Simulation summary

At the r²SCAN level, Ni–Pd metallic glass (50 at.% Ni and 50 at.% Pd) (remark: a learned potential made the glass) shows a mean coordination of 12.1 and a mean bond length of 2.621 Å.